| crystal | symmetry | system | functional | remark | result |
|---|---|---|---|---|---|
| zinc oxide (ZnO) | - | substitutional Y impurity at the Zn site (Y_Zn), q = +1 | r²SCAN | such values missed their lab check | initial-state O 1s BE shift vs. the perfect crystal (avg. of 3 atoms, 2.1 Å from defect center) 0.43 eV; defect-induced change in the 1s binding energy of one oxygen atom 2.2 Å from the center of the defect (initial-state model, relative to the perfect crystal) 0.50 eV; defect-induced change in the 1s binding energy of one oxygen atom 3.0 Å from the center of the defect (initial-state model, relative to the perfect crystal) 0.68 eV |
| wurtzite Al0.83Sc0.17N doped with 2.08% Lu on the cation sites | - | no applied stress, one SQS realization with cell contents Al39Sc8LuN48 | r²SCAN+rVV10 | this method missed its lab check | in-plane optical dielectric constant (perpendicular to c) 4.66; electronic contribution-only relative permittivity ε∞,33, 3 ∥ c 4.85 |
| α-quartz GeO2 | P3121 | Li migration by the interstitial mechanism, path: the lowest for long-range travel along one line, charge +1 | HSE06 | not checked against measurements | ΔP_min, lowest principal value of the transition-state elastic dipole tensor less the orientational average of the ground-state one (P > 0 for expansion) -0.8 eV; second-largest eigenvalue of the migration dipole tensor P_sad − ⟨Pgs⟩, ground state averaged over its orientations, positive sign for dilation -0.7 eV; largest principal value of the saddle-point elastic dipole tensor relative to the orientationally averaged ground-state dipole tensor (positive for lattice expansion) 1.9 eV |
| an isolated pair of neutral B atoms | - | lowest electronic state found, head-on collision, by centre-of-mass energy | scalar-relativistic r²SCAN | not checked against measurements | closest-approach distance at 1000 eV 0.1621 Å; closest-approach distance at 3000 eV 0.0777 Å |
| CH3CH2CH3 adsorbed on Co/Si-terminated CoSi(100) | - | - | rev-vdW-DF2 | - | change in zero-point energy upon adsorption -0.02 eV; net Bader charge of the adsorbate 0.01 e; work function change upon adsorption at one adsorbate per 1.17 nm² -0.33 eV; highest harmonic wavenumber of the adsorbate 3004 cm⁻¹ |
| β-silicon nitride | P6_3/m | Ge–vacancy complex (Ge_Si–Vac_Si), charge -1, spin 1/2, about C1 symmetry, nucleus: Si with 4 N at 1.69 to 1.75 Å, 1.69 Å from the atom with the most spin | r²SCAN on HSE06 geometries | the isotropic part lacks core polarization | Si-29 contact hyperfine constant 27.9 MHz; axial spin-dipolar term b of the ²⁹Si A-tensor (A∥ = a_iso + 2b) -1.19 MHz |
| gas-phase ion-pair formation e⁻ + mmp → CH3OCH2C(O)CH3⁺ + CH3⁻ + e⁻ | - | parent molecule: 1-methoxy-2-methyl-2-propoxyl radical | ωB97M-V//ωB97X-D3(BJ) | not checked against measurements | thermochemical threshold at 0 K 9.13 eV |
| 2L MoS2 (3R, AbA/BcB) | - | biaxial strain of +1%, stacking sequence read from the bottom up, capital letters denote anions | HSE06 on r²SCAN+rVV10 geometries | not checked against measurements | VB edge position at Γ relative to E_vac on the upper side -5.915 eV; fraction of the VBM state localized on layer 1 from the bottom 47 %; fraction of the VBM state localized on layer 2 from the bottom 53 %; E_CBM at K w.r.t. the vacuum above the top surface -4.454 eV; CBM weight on layer 1 from the bottom 100 %; CBM weight on layer 2 from the bottom 0.00 % |
| Ruddlesden-Popper-type Ca2TiO4 | - | stress-free, space group Pbca, the ideal Ruddlesden-Popper cell's axes a ≤ b, single domain at 0 K and fixed strain | r²SCAN+rVV10 with PBEsol's Born charges and ε∞ | this method missed its lab check | lowest principal static dielectric constant 18.1; second-largest principal static dielectric constant 61.6; maximum principal static relative permittivity 85.3 |
| gaseous HfCl4(C2H4) | - | name: tetrachloro(ethylene)hafnium | r²SCAN-D4//ωB97X-D3(BJ) | not checked against measurements; DFT may falsely share the charge between the ion's pieces | adiabatic ionisation energy (cation relaxes to weakly associated fragments) 9.50 eV |
| tungsten-doped β-Ga2O3 (C2/m) at a doping level of 9.5×10²⁰ cm⁻³ (2.5% of the gallium sites) | - | periodically repeated neutral dopants, site with 6 O neighbors, r2SCAN lattice constants of the pristine host, no SOC | r²SCAN | not checked against measurements; dopant states pin the Fermi level, so the carrier count is an estimate | tungsten character of the conduction band edge 15 %; spin splitting at the bottom of the conduction band (E_minority − E_majority) -0.021 eV |
| clean (110) surface of tungsten | - | reaction Ta(NMe2)5 → Ta(NMe2)4* + NMe2* (Ta(NMe2)5 = pentakis(dimethylamido)tantalum) at a full inhibitor layer of aniline (bound by aniline → C6H6N* + ½ H2; 2.0 per nm²), less one molecule per cell,, 1.48 nm² supercell, gas pressure 10 Pa | transition-state theory on r²SCAN+rVV10 | not checked against measurements; a lower path may exist; with estimated vibrations | kB T² d ln k/dT for the reaction from the adsorbed state at 250 °C 0.78 eV; log10 of the pre-exponential factor for the reaction from the adsorbed state in s⁻¹ at 250 °C 9.6; lg(k/s⁻¹) for the reaction starting from the adsorbed state, 250 °C 2.1; log10 of the forward turnover frequency in s⁻¹ at 250 °C, neglecting the reverse reaction -2.4 |